{"formula": "reaction CH3N(CH2)CH2* → CH2NCH2* + CH3* on Al/Cu-terminated η2-CuAl(001) (axes b < c < a)", "xc": "rev-vdW-DF2", "remark": "a stray imaginary mode, so a lower structure may lie near", "N-C separation at the saddle point for the dissociating bond [angstrom]": 2.26, "modulus of the imaginary harmonic frequency of the transition structure on a rigid slab [1/cm]": 344, "total net Bader charge of the adsorbed species in the TS geometry [e]": -1.63, "ZPE correction to the forward barrier [eV]": -0.16}
{"formula": "amorphous In-Ga mixed oxide with a molar In-to-Ga ratio of 3:1", "case": "O atom (bonded to 4 In; 3.71 Å from the defect) at an O vacancy with one H 2.3 Å away (charge -1; as H on metal; the missing O was bonded to 3 In; the metals nearest to the vacant site are In at 1.3 Å, In at 2.0 Å, In at 2.5 Å, In at 3.7 Å and In at 3.8 Å)", "xc": "LAK on r2SCAN geometries", "remark": "such values missed their lab check; a learned potential made the glass; the structure isn't a minimum in HSE06; it may ionize in a larger cell; metals trap two of the electrons, and in HSE06 such forms are almost never as stable as charge +1", "C_Q(¹⁷O) [MHz]": 2.96}
{"formula": "SiO2 over Si3N4", "case": "Si atom (bonded to 4 N at 1.67 to 1.90 Å; 3.3 Å from the defect's centre; 2.4 Å into the amorphous Si3N4 from the interface) at a Si dangling bond (backed by three N) with Al in place of the Si (charge +2; 1.4 Å into the amorphous Si3N4 from the interface) in a stack", "xc": "HSE06 ΔSCF", "remark": "atoms' shifts narrowly missed their lab check; one small model of the interface; atoms move off their sites; the frozen core made Si's shifts 12% too large in test molecules", "Si 2p BE shift vs. the same atom without the defect [eV]": 1.40}
{"formula": "amorphous In-Zn mixed oxide with a molar In-to-Zn ratio of 5:1", "case": "metal with a share of the trapped electrons at interstitial H (charge -1; with two electrons trapped on metals)", "xc": "LAK ΔSCF on r2SCAN geometries", "remark": "not checked against measurements; a learned potential made the glass; most sites may ionize in a larger cell; some sites aren't minima in HSE06; most sites include a lasting rearrangement of the glass; most sites are probably less stable than at charge +1", "1σ spread of the In 3d core-level binding-energy shift over 44 sites where that atom is In [eV]": 0.22}
{"formula": "the gas-phase ligand exchange Ta((CH3)3CN)(N(CH3)2)3 + SiH(CH3)3 → TaH((CH3)3CN)(N(CH3)2)2 + Si(CH3)3(N(CH3)2)", "xc": "r2SCAN-D4//ωB97X-D3(BJ)", "remark": "not checked against measurements", "enthalpy barrier at 298 K with respect to the free reactants on the singlet potential energy surface [kJ mol⁻¹]": 46.3}
{"formula": "zinc-blende cadmium telluride", "sg": "F-43m, no. 216", "case": "lithium-for-cadmium substitution (Li_Cd)", "xc": "r2SCAN+rVV10 with HSE06 band edges + a hydrogenic model with r2SCAN's band mass", "remark": "spin-orbit coupling matters here, and is left out; this method missed its lab check", "acceptor level (0/-1) above Ev [eV]": 0.07, "acceptor level (0/-1) below Ec [eV]": 1.50, "expt.": "CdTe (F-43m): defect level above the valence band 0.05 eV (for Li, acceptor, substitutional on Cd site), defect level above the valence band 0.0578 eV (for Li, acceptor, substitutional, photoluminescence)"}
{"formula": "oxygen vacancy (V_O) in the vicinity of the Al2O3/GaN(0001) interface", "case": "2.7 Å into the amorphous Al2O3 from interface 1, the Ga face, (0001), of GaN against Al2O3, total charge +2, reaction: H in the O vacancy + H on a nearby anion → the vacancy + H2", "xc": "r2SCAN", "remark": "one path at one site in one model; only H's modes are counted, with one too many at the saddle; not checked against measurements", "ΔE_ZPE‡ (forward, H) [eV]": -0.106, "ΔZPE of the forward barrier for D [eV]": -0.075, "ZPVE correction to the reverse reaction barrier with H [eV]": -0.060, "ZPE(transition state) − ZPE(final state) for deuterium [eV]": -0.042, "ZPE correction to the reaction energy (H) [eV]": -0.046, "reaction-energy shift from zero-point motion for ²H [eV]": -0.032}
{"formula": "hydrogen-passivated Ge(100)-2×1 surface with one hydrogen atom on each dimer atom", "case": "etch step (*Ge)2GeI2 + HI(g) → (*Ge)GeI3 + *GeH (HI breaking the Ge-Ge back bond; once the site has reacted with 1 HI), 1.28 nm² supercell", "xc": "r2SCAN+rVV10", "ΔE_ZPE, adsorbed reactant to TS [eV]": -0.05, "zero-point energy correction to the TS energy with respect to the isolated reactants [eV]": -0.02, "zero-point vibrational energy (ZPVE) correction to the pre-reaction adsorption energy [eV]": 0.02, "ZPE(product) − ZPE(separated reactants) [eV]": 0.06}
{"formula": "single H atom bound to the Al/Co-terminated CoAl(110) slab already bearing 4.4 O adatoms per nm²", "case": "0.91 nm² surface supercell", "xc": "rev-vdW-DF2", "remark": "the layer rearranges into a lower form than its reference", "net atoms-in-molecules (AIM) charge of the adsorbate [e]": -0.46, "adsorbate-induced work function change [eV]": -0.01, "upper end of the adsorbate's harmonic vibrational spectrum [1/cm]": 1144}
{"formula": "decomposition of surface-bound Al(CH3)3F to surface-bound Al(CH3)3 and fluorine adatom on Pt(111)", "xc": "harmonic transition-state theory on optB88-vdW//rev-vdW-DF2", "remark": "the same calculation in rev-vdW-DF2 missed its lab check on barriers; a bond is so stretched that an adsorbate may be little more than its pieces", "log₁₀ of the forward rate constant kf (s⁻¹) at 200 °C": -4.4, "log₁₀ of the forward rate constant kf (s⁻¹) at 300 °C": -1.5, "log₁₀ of the forward rate constant kf (s⁻¹) at 400 °C": 0.6}
{"formula": "Sn-doped polar orthorhombic ZrO2 (Pca2₁) with Sn on 6.25% of cation sites", "case": "epitaxially strained to the (111) plane of the polar phase at +2% biaxial strain, in its own lowest-energy orientation, single Zr30Sn2O64 SQS", "xc": "HSE06 on r2SCAN+rVV10 geometries", "remark": "not checked against measurements", "calculated band-gap energy (counting any defect levels) [eV]": 5.4}
{"formula": "a-SiO2 between two Mo(110) contacts (1.8 extra O/nm²)", "case": "O atom (bonded to 1 Si at 1.61 Å and 1 Ti at 1.89 Å with an angle of 99°; bonded to the added Ti; 3.3 Å into the amorphous SiO2 from the electrode's outer plane) at Ti on Si's site (2.5 Å into the amorphous SiO2 from the electrode's outer plane) in a stack", "xc": "LAK ΔSCF on r2SCAN geometries", "remark": "atoms' shifts narrowly missed their lab check; one small model of the interface; the stack has a lower, rebuilt form; includes a wider rearrangement of the stack; the oxide's binding energies are probably too high", "O 1s CEBE (zero at EF, scale calibrated to one measured line) [eV]": 530.48}
{"formula": "bare Ag(111)", "case": "reaction CoCp(CO)2 → Co(C5H5)(CO)* + CO* (dissociative adsorption), 1.15 nm² cell", "xc": "RPBE//r2SCAN+rVV10", "remark": "not checked against measurements", "adsorption energy before reaction (negative if bound) [eV]": 0.51, "ΔE_rxn from the separated reactants to the product [eV]": 1.50, "energy of reaction from isolated reactants to product, at the best site identified [eV]": 1.53}
{"formula": "amorphous In-Ga-Zn-O (In:Ga:Zn = 5:1:6)", "case": "12 O atoms (those within 4 Å of the defect) at an O vacancy (charge 0; the missing O was bonded to 4 Zn; nearest metals Zn at 1.5 Å, Zn at 1.6 Å, Zn at 1.7 Å, Zn at 2.9 Å and Zn at 3.2 Å)", "xc": "r2SCAN", "remark": "not checked against measurements; a learned potential made the glass", "average O 1s XPS binding-energy shift (initial-state approximation, referenced to the same atoms without the defect) [eV]": -0.02}
{"formula": "rhombohedral LAO", "sg": "R-3c, no. 167", "case": "cobalt interstitial migration, path: the lowest for long-range travel, charge 0", "xc": "HSE06", "remark": "rough, as the host's stress is far from linear; a rival form or path lies close; the supercell may bias an open shell's anisotropy; depends on the cell's size; not checked against measurements", "slope of migration energy vs. tensile biaxial strain in the (001) plane [meV/%]": -11, "lowest (signed) strain coefficient of the migration energy among orientations, under uniaxial tension along [100] [meV/%]": -30, "largest (most positive) strain coefficient of the migration energy among orientations, under uniaxial tension along [100] [meV/%]": 49}
{"formula": "layered hexagonal BeO doped with 41.7 cat% Mg, held flat", "case": "unstressed, disorder represented by a single Be28Mg20O48 quasirandom cell", "xc": "LDA", "remark": "not checked against measurements", "unit-cell parameter a [angstrom]": 3.043, "lattice constant c [angstrom]": 4.289}
{"formula": "ZrC", "sg": "Fm-3m", "case": "Ni migration by the vacancy mechanism, on C's site, paired with a vacancy of C", "xc": "r2SCAN", "Bader charge on Ni at the saddle point [e]": -0.97, "magnetic moment of Ni at the transition state [Bohr magnetons]": 0, "saddle-point relaxation volume [Å³]": 15.9, "d_min(Ni-C) at the TS [angstrom]": 1.95, "d_min(Ni-Zr) at the TS [angstrom]": 2.41}
{"formula": "amorphous Ga-Zn mixed oxide with a molar Ga-to-Zn ratio of 2:1", "case": "O atom (bonded to 2 Ga and 1 Zn; 2.40 Å from the defect) at an O vacancy (charge +2; the missing O was bonded to 2 Ga and 1 Zn; nearest metals Ga at 2.3 Å, Ga at 2.5 Å, Ga at 2.6 Å, Zn at 3.1 Å and Ga at 3.4 Å)", "xc": "HSE06 on r2SCAN geometries", "remark": "such values missed their lab check; a learned potential made the glass", "C_Q(¹⁷O) [MHz]": 5.50}
{"formula": "4H-silicon carbide", "case": "magnesium-for-silicon substitution paired with a fluorine interstitial (Mg_Si–F_i), 4H polytype, charge +1, spin 1, on the quasi-cubic site of Si, about Cs symmetry, nucleus: F with 1 C at 1.45 Å and 1 Mg at 1.78 Å, part of the defect, 2.53 Å from the atom with the most spin", "xc": "HSE06", "remark": "in a test radical the isotropic part was over 25% off the all-electron value", "smallest-magnitude principal value of the ¹⁹F hyperfine tensor [MHz]": 10.6, "intermediate-magnitude principal value of the ¹⁹F hyperfine tensor [MHz]": 31.1, "principal value of A(¹⁹F) with the largest magnitude [MHz]": 80.3, "core-polarization contribution to the isotropic ¹⁹F hyperfine constant [MHz]": -21.8}
{"formula": "amorphous Ga-Zn mixed oxide with a molar Ga-to-Zn ratio of 1:2", "case": "O atom (bonded to 3 Ga; 2.83 Å from the defect) at interstitial H (charge -1; as H on metal; nearest metals Zn at 1.7 Å, Ga at 1.7 Å, Zn at 2.7 Å, Zn at 3.0 Å and Zn at 3.1 Å)", "xc": "LAK on r2SCAN geometries", "remark": "such values missed their lab check; a learned potential made the glass; usually not the lowest form at this charge", "C_Q(¹⁷O) [MHz]": 4.15}
{"formula": "tetragonal BTO", "sg": "P4mm, no. 99", "case": "gold-for-titanium substitution (Au_Ti)", "xc": "r2SCAN with HSE06 band edges", "remark": "the perfect host is probably unstable at 0 K; a further charge may be stable", "most positive thermodynamically stable charge state [e]": 1, "lowest charge state that is stable [e]": -3}
{"formula": "amorphous In-Zn oxide (In:Zn = 1:1)", "case": "O atom (neighbours In at 2.12 Å (which has 6 O), In at 2.18 Å (6 O), In at 2.27 Å (6 O), In at 2.45 Å (6 O)), defect-free, quenched sample 5, 1 eV broadening, energy scale calibrated to ZnO's measured peak", "xc": "r2SCAN with half a core hole", "remark": "such values missed their lab check; a learned potential made the glass", "rising-edge energy at 0.25 Mb in the O K-edge absorption spectrum [eV]": 531.10, "center of mass of the O K-edge XAS spectrum between 528 and 548 eV [eV]": 537.94, "O K-edge XAS peak position (1st of 3 peaks) [eV]": 533.3, "O K-edge absorption peak energy (2nd of 3 peaks) [eV]": 537.6, "oxygen K-edge NEXAFS peak position (3rd peak out of 3) [eV]": 539.5}
{"formula": "MgF2(110)", "case": "reaction Mg(NMe3)* + 2 F* → Mg vacancy + MgF2(NMe3)(g) at a top Mg atom (originally bonded to 5 F), surface unit cell of 1.58 nm²", "xc": "RPBE//r2SCAN+rVV10", "remark": "not checked against measurements", "energy cost of releasing the etch product from the surface into the gas phase [eV]": 3.67}
{"formula": "baddeleyite-type hafnia", "case": "rhodium-for-hafnium substitution (Rh_Hf), charge 0, spin 1/2, about C1 symmetry, nucleus: O with 1 Rh at 1.91 Å and 2 Hf at 2.09 to 2.16 Å, 1.91 Å from the atom with the most spin", "xc": "DD-PBE0 on HSE06 geometries", "isotropic hyperfine parameter a for ¹⁷O [MHz]": -7.12, "anisotropic part b of the ¹⁷O hyperfine interaction (A∥ = a_iso + 2b) [MHz]": -18.8, "quadrupolar coupling constant χ of oxygen-17 [MHz]": -5.95, "net spin within the atom's Voronoi cell [electrons]": 0.101}
{"formula": "monoclinic ZrO2", "sg": "P21/c", "case": "C on O's site next to Ge on Zr's site, charge +4, at a 3-fold site of O, C1 symmetry, local vibrational mode: the 2nd highest of 3, mainly a stretch of O-C", "xc": "r2SCAN", "remark": "its lab check passed, but had no case like this", "wave number within the harmonic approximation [1/cm]": 1408, "harmonic vibrational wavenumber after ¹²C → ¹³C isotopic substitution of the defect's C [1/cm]": 1372, "harmonic vibrational frequency with ¹⁸O substituted for ¹⁶O at an O site 1.28 Å from the defect C atom [1/cm]": 1381}
{"formula": "O-vacancy defect near the HfO2(100) (orthorhombic)/SiO2 (amorphous) interface", "case": "3.0 Å into the orthorhombic HfO2 from interface 1, total charge 0, reaction: among the atoms of the O vacancy + H2, a step that breaks Hf-H and forms Hf-H and Hf-H", "xc": "RPBE", "remark": "one path at one site in one model; a more direct path may be much lower; a doubtful saddle; no saddle lies above both ends; not checked against measurements", "transition-state energy, ETS, with the bare neutral site and H2 in the gas phase as the energy zero [eV]": -0.07}
{"formula": "diamond cubic Si", "sg": "Fd-3m", "case": "B on Si's site next to Pt on Si's site, net spin 1 μB at charge 0 and 0 μB at charge -1", "xc": "DD-r2SCAN", "remark": "such values missed their lab check", "full width at half maximum of the emission band at 0 K for electron capture at charge 0 [eV]": 0.11, "photoluminescence linewidth at 0 K for recombination of a valence-band hole with the defect in charge state -1 [eV]": 0.10}
{"formula": "bare rutile GeO2(110)", "case": "ordered monolayer of the sulfonic acid C8H18O3S (R-SO3H → RSO3* + H*, R = octyl, H* on a surface anion)", "xc": "rev-vdW-DF2", "remark": "not checked against measurements; sensitive to the slab's thickness; a small difference, which magnifies errors", "grafting energy per additional molecule between grafting densities of 2.80 and 3.74 nm⁻² (negative = favourable) [eV]": -1.5}
{"formula": "ordered AlSb0.5As0.5", "sg": "P-4m2, no. 115", "case": "selenium-for-antimony substitution (Se_Sb), alloy with an ordered atomic arrangement", "xc": "DD-RSH-CAM", "remark": "this method missed its lab check", "most positive thermodynamically stable charge state [e]": 1, "lowest charge state that is stable [e]": 0.00}
{"formula": "α-cristobalite SiO2(101) with single silanols (one OH per surface Si) at 4.9 per nm²", "case": "reaction O-Ga(NMe2)2* + H → O-Ga(NMe2)* + HNMe2 (ligand's removal by a hydrogen atom; following O-H* + Ga(NMe2)3 → O-Ga(NMe2)2* + HNMe2; the grafted Ga is bonded to one O and one OH of the surface), surface cell area 1.63 nm²", "xc": "RPBE//r2SCAN+rVV10", "remark": "not checked against measurements; the saddle may be that of another motion", "activation barrier from the adsorbed state [eV]": 0.09, "ETS − E(separated reactants) [eV]": 0.19, "Ea,rev (from adsorbed products) [eV]": 2.09, "max(Ej − Ei) over all states i and later states j of the reaction path, including the desorbed state [eV]": 0.31}
{"formula": "amorphous In-Ga oxide (In:Ga = 2:1)", "case": "O atom (bonded to 3 In and 1 Ga; 2.82 Å from the defect) at an O vacancy holding one H (charge -1; as H on metal; the missing O was bonded to 2 In and 1 Ga; nearest metals In at 1.9 Å, In at 2.0 Å, Ga at 2.8 Å, In at 3.4 Å and In at 3.4 Å)", "xc": "HSE06 on r2SCAN geometries", "remark": "such values missed their lab check; a learned potential made the glass; it may ionize in a larger cell; metals trap two of the electrons, and in HSE06 such forms are almost never as stable as charge +1; includes a lasting rearrangement of the glass", "C_Q(¹⁷O) [MHz]": 2.94}
{"formula": "OsAl", "sg": "Pm-3m, no. 221", "case": "gallium diffusion via vacancies, occupying the Al lattice site, associated with a missing Al atom", "xc": "optB86b-vdW on r2SCAN geometries", "remark": "not checked against measurements; in the lowest pair an atom of Os has filled the Al vacancy and left its own site empty", "binding energy of the solute–vacancy pair (positive values mean binding) [eV]": 0.19}